Computed values

AlGaSe2 [Cm, monoclinic] | TASK (remark: doubtful) | electron effective mass m* 0.50 m0
TiPtO4 [P2/m, monoclinic] | r2SCAN+D3(BJ) | enthalpy of formation -2.0 eV/atom